Ga₂SiSe (I4̄2d, #122); r2SCAN meta-GGA; shear modulus 38 GPa; Young's modulus 95 GPa
Ba₂Pd₉Sb₃ (C2/c, #15), C interstitial (Cᵢ); r2SCAN meta-GGA; binding energy of one added C atom -2.21 eV; volume that one added C atom takes up 7.0 Å³; change of the cell's net moment with one C atom added 0.00 μB
Y₃Cu₁₁ (Immm, #71); r2SCAN meta-GGA; density 7.41 g/cm³; energy above competing phases 28 meV/atom; cohesive energy 4.12 eV/atom; states at Fermi level 0.49 per eV per atom
ScNiP (Pnma, #62), (101) face, NM calculation; DFT (PBEsol); work function 3.19 eV
MgSb₄O₈ (P1̄, #2); r2SCAN meta-GGA; bulk modulus 78 GPa
Li₂Ba₅Sr₄ (Pbam, #55); r2SCAN+rVV10; density 2.90 g/cm³; energy above competing phases 15 meV/atom; cohesive energy 2.02 eV/atom; states at Fermi level 0.76 per eV per atom
ThNi2Si2 (P4/nmm), (100) surface, no spin; r2SCAN meta-GGA; work function 3.93 eV
Bi₂MgSnO₆ (P2₁/c, #14); G0W0 from r2SCAN (with r2SCAN's spin-orbit coupling added); theoretical least direct gap by G0W0 with spin-orbit coupling 3.97 eV; theoretical excess of the least direct gap over the band gap by G0W0 with spin-orbit coupling 0.15 eV